First-principles data

Co (P63/mmc), in biaxial tension in (0001), equal strains in the plane, free along its normal by r2SCAN meta-GGA => true stress averaged over the two in-plane directions at ε_biax = 9% 21.2 GPa, true stress averaged over the two in-plane directions at ε_biax = 9.5% 21.5 GPa, true stress averaged over the two in-plane directions at ε_biax = 10% 21.7 GPa, true stress averaged over the two in-plane directions at ε_biax = 10.6% 21.8 GPa, true stress averaged over the two in-plane directions at ε_biax = 11.1% 21.9 GPa, true stress averaged over the two in-plane directions at ε_biax = 12% 21.8 GPa
H-covered AlN(0001)-2×2 with N adatoms, reaction CH3(g) + H* → CH4(g) (abstraction by a radical) at a surface N adatom, 1.00 nm² cell by transition-state theory on r2SCAN+rVV10 (remark: this method missed its lab check on barriers; a higher saddle may lie on the way; an electron probably moves on adsorption; the barrier may be largely the molecule's release from another site; the surface has already gained unpaired spins) => log10[k(1100 °C)/s⁻¹], starting from the adsorbed state 9.5, log10[k(1350 °C)/s⁻¹], starting from the adsorbed state 10.1, log10[k(1600 °C)/s⁻¹], starting from the adsorbed state 10.6
MFM capacitor at V = 0 (film: Pca21 Hf0.5Zr0.5O2 (001), both electrodes: RuO2 (100) with O termination), 8 cation planes thick, ordered alloy, rutile RuO2 strained to fit the film, abrupt single-domain model, polarization counted from cubic fluorite, with 1/2 O added for each outermost cation at its top interface, polarized toward the top interface by r2SCAN+rVV10 (remark: the same calculation in HSE06 missed its lab check) => electron barrier Φ_e at the interface with negative bound polarization charge 3.64 eV, electron Schottky barrier height with polarization pointing toward the interface 4.09 eV, p-type Schottky barrier with polarisation pointing away from the interface 1.01 eV, Φ_p (P pointing toward the interface) 0.56 eV
diplatinum silicide (I4/mmm), free-standing (101) slab, 0.66 nm thick,, 6 atomic layers, both faces Pt-terminated and cut 0.82 Å above the next Si layer by r2SCAN meta-GGA (remark: this method missed its lab check on elements' work functions) => WF 4.96 eV
amorphous InGaZnO_x (In/Ga/Zn molar ratio 1/1/4), O atom (bonded to 3 Zn; 3.50 Å from the defect) at an O vacancy with one H 2.9 Å away (charge -1; as H on metal; the missing O was bonded to 4 Zn; the metals nearest to the vacant site are Zn at 1.1 Å, Zn at 1.6 Å, Zn at 2.2 Å, Zn at 3.2 Å and Zn at 3.3 Å) by HSE06 on r2SCAN geometries (remark: such values missed their lab check; a learned potential made the glass; metals trap two of the electrons, and in HSE06 such forms are almost never as stable as charge +1; includes a lasting rearrangement of the glass) => C_Q(¹⁷O) 4.36 MHz
heavily doped Ge (Fd-3m) with V substituting for 1.56% of the host atoms (6.8×10²⁰ cm⁻³), periodic array of neutral dopants, at the undoped r2SCAN lattice, no spin-orbit coupling, conduction band edge taken at L by TASK on r2SCAN geometries (remark: not checked against measurements) => energy of the lowest majority-spin VBM-derived level relative to the undoped VBM -0.197 eV, spectral weight of the lowest component of the split valence band maximum in the majority-spin channel 81 %, energy shift on doping of the second-lowest component of the split valence band maximum in the majority-spin channel 1.382 eV, majority-spin spectral weight of the second-lowest level of the split valence band edge 12 %
reaction Ru(PhEt)(chd)* → Ru(PhEt)* + chd* on Ru(0001) precovered with 3.8 NH per nm², 1.59 nm² cell, PhEt: ethylbenzene, chd: 1,3-cyclohexadiene by harmonic transition-state theory on RPBE//rev-vdW-DF2 (remark: the path may rise further; only an estimate, as no saddle converged; may be too fast, as any rise to the separated fragments isn't counted; the reactant is unbound in this method, so this means little) => log10 of the rate constant of the forward reaction in s⁻¹ at 200 °C -4.9, log10 of the rate constant of the forward reaction in s⁻¹ at 300 °C -2.0, log10 of the rate constant of the forward reaction in s⁻¹ at 400 °C 0.0
loss of one H atom from adsorbed HCOOH to the Ir(211) surface, leaving COOH* and H*, at a CH2CHCH2 precoverage of 1.8 per nm², 1.09 nm² cell by RPBE//rev-vdW-DF2 (remark: any barrier to entering the layer is left out) => transition-state energy referenced to the vapor-phase reactant -0.05 eV
zinc-blende ZnS(110), with one H2S for each top Zn, a third of them split into SH and H, band of the symmetric Hf-Cl stretch of Cl bonded to Hf (mixed with the Zn-S stretch of SH bonded to Hf and Zn; one mode per cell) at the reacting site after the step S-H* + HfCl4 → S-HfCl3* + HCl, 1.2 nm² cell by DFT (PBEsol) (remark: not checked against measurements; the product may have lower forms) => infrared intensity per cell for polarization perpendicular to the surface 5.1 km/mol
β-ZrF4(100) with one added ZrF4 unit, reaction Zr(CF3COO)* + F* + CF3COOH(g) → Zr(CF3COO)2* + HF(g) at the added Zr atom (originally bonded to 6 F), 1.54 nm² cell by ωB97M-V//r2SCAN+rVV10 (remark: not checked against measurements) => reaction energy of the ligand uptake step -0.64 eV
amorphous GaZnO_x (Ga/Zn = 1/1), O atom (bonded to 1 Ga and 3 Zn at 1.84 to 2.17 Å), defect-free, quenched sample 5 by LAK on r2SCAN geometries (remark: such values missed their lab check; a learned potential made the glass) => C_Q(¹⁷O) 3.12 MHz
BiSbTe3 (P2/m), Mg on Bi's site, an ordered alloy, with the pure elements as reservoirs by r2SCAN+rVV10 with HSE06 band edges (remark: an unsure finite-size correction; not checked against measurements) => energy of defect formation with the Fermi level at the gap centre -1.39 eV, preferred defect charge q with the electron chemical potential at mid-gap -1 e
Ti vacancy in a stack of amorphous HfO2 between TiN(001) electrodes, 4.2 Å inside the electrode from interface 1, at a site bonded to 6 N, 8.6×10¹³ per cm² by HSE06 hybrid DFT (remark: one site in one model; only its sign was checked against measurements) => Δφ_bn (positive if EWF rises) -0.03 eV
amorphous In-Ga-Zn oxide (In:Ga:Zn = 2:3:1), O atom (bonded to 2 Ga and 1 Zn; 3.65 Å from the defect) at interstitial H (charge +1; as a hydroxyl; nearest metals Zn at 2.3 Å, Ga at 2.6 Å, In at 2.6 Å, In at 2.7 Å and Ga at 2.9 Å) by LAK on r2SCAN geometries (remark: such values missed their lab check; a learned potential made the glass; the sign means little, as η is near 1) => C_Q(¹⁷O) 4.15 MHz
wurtzite gallium mononitride, hydrogen-lithium pair (H_i–Li_Ga), charge -1, atom: N with 1 H at 1.01 Å and 3 Ga at 1.95 Å, 1.0 Å from the defect by HSE06 ΔSCF on r2SCAN geometries (remark: such values missed their lab check) => N 1s XPS chemical shift relative to the defect-free host 0.49 eV
Y-doped wurtzite AlN with Y on 8.33% of cation sites, (0001) film at -3% biaxial strain, one quasi-random Al44Y4N48 cell, uniform polarization reversal through the layered hexagonal structure by HSE06 on r2SCAN+rVV10 geometries (remark: not checked against measurements; the band's highest image may be no saddle) => ferroelectric switching barrier 616.3 meV per formula unit
amorphous InGaZnO_x (In/Ga/Zn molar ratio 5/1/6), O atom (bonded to 2 In and 2 Zn; 3.33 Å from the defect) (the lower in shift of 2 such) at an O vacancy (charge +2; the missing O was bonded to 2 In and 2 Zn; nearest metals In at 2.2 Å, Zn at 2.5 Å, Zn at 2.5 Å, Zn at 2.9 Å and Zn at 3.2 Å) by r2SCAN meta-GGA (remark: not checked against measurements; a learned potential made the glass; includes a lasting rearrangement of the glass; without the cell's charged background, about 0.2 eV higher per unit of positive charge; with the core hole its sign may differ) => O 1s XPS binding energy shift (initial-state approximation) referenced to the mean of all O sites in the defect-free film 0.01 eV, O 1s binding energy shift in the initial-state approximation, relative to the same atom without the defect -0.16 eV
amorphous In-Zn oxide (In:Zn = 1:1), In atom (bonded to 5 O; to 6 O without the defect; 3.53 Å from the defect) at an O vacancy (charge +2; the missing O was bonded to 3 In and 1 Zn; nearest metals In at 2.0 Å, Zn at 2.2 Å, In at 2.4 Å, In at 2.5 Å and In at 3.5 Å) by HSE06 on r2SCAN geometries (remark: such values missed their lab check, which had only other elements; a learned potential made the glass; the sign means little, as η is near 1) => C_Q (e²qQ/h) of ¹¹⁵In 199 MHz
zircon-type hafnium(IV) silicate, yttrium-silicon pair (YHf–SiHf), charge 0, spin 1/2, about Cs symmetry, nucleus: Si with 4 O at 1.59 to 1.70 Å, 1.7 Å from the atom with the most spin by HSE06 hybrid DFT (remark: a lower, rearranged state exists; the isotropic part lacks core polarization) => ²⁹Si isotropic hyperfine coupling constant 30.5 MHz, anisotropic HF interaction constant b for ²⁹Si (defined by A∥ = a + 2b) -1.06 MHz
AlCl3 adsorbed on Al-terminated γ-TiAl(110) precovered with 6.6 I per nm², 1.37 nm² cell by rev-vdW-DF2 (remark: this method missed its lab check on clean surfaces; the surface itself rearranges; may include a further rebuilding of the surface; it binds differently on the clean surface) => change in adsorption energy relative to the clean surface (positive = weaker binding) 1.20 eV
amorphous SiO2 with 4.1 F atoms/nm², N atom (in C8H24MoN4; bonded to 2 C and Mo, and to Si of the surface) of reacted Mo(NMe2)4 (inserted into a surface Si-O bond), coverage 0.69 per nm² by PBEsol ΔSCF on r2SCAN+rVV10 geometries (remark: its lab check passed, but had no case like this; one small patch, and a learned potential made the glass; the surface is metastable, as it has a lower form; other products may be lower) => binding energy E_b of the nitrogen 1s level with respect to the vacuum level of the surface without adsorbates (calibrated to one measured line) 405.12 eV
m-hafnium(IV) oxide, vacancy-strontium pair (VO–SrHf), on the O site with 3 Hf neighbours at a mean 2.08 Å, net spin 0 μB at charge +2 and 1 μB at charge +1, in a metastable form at charge +1 by HSE06 hybrid DFT (remark: one charge is never the lowest (negative U); the carrier changes its orbital on the way; the host also self-traps holes; such barriers missed their lab check, and real ones can be far lower) => ΔE_b for hole capture, q = +1 (classical, from potential energy curves along the configuration coordinate) 1.65 eV, nonradiative hole capture barrier in the Marcus approximation, charge state +1 before capture 1.28 eV
hydrogenated amorphous silicon-carbon alloy (a-SiC:H) with 42 at.% H (model composition Si40C44H60), reaction Si-Si + HBr → Si-Br + H-Si of one molecule with one Si-Si bond, at one 2.31 Å bond picked as typical, with the attacked Si bonded to 1 H, 2 C and 1 Si, and the leaving Si to 2 C and 2 Si at angles of 103°, 113° and 114° to the bond by r2SCAN+rVV10 (remark: not checked against measurements; the glass is a bond-switching model) => initial-state energy (molecule next to the bond) referenced to the free gas and the bare glass 0.38 eV
4H-SiC (P63mc), Pd on Si's site, 4H polytype, charge 0, spin 1, on the hexagonal site of Si, about Cs symmetry, nucleus: C with 4 Si at 1.88 to 1.89 Å, 4.75 Å from the atom with the most spin, mean of 6 alike by HSE06 hybrid DFT (remark: the ground state is unsure) => A_iso(¹³C) 5.38 MHz, ¹³C anisotropic hyperfine parameter b (A∥ = a + 2b) 1.00 MHz, ∫(ρ↑ − ρ↓) dV over the atom's Voronoi cell 0.018 electrons, site-projected net spin of s character (PAW sphere) 0.002 electrons, N_p↑ − N_p↓ in the atom's PAW sphere 0.009 electrons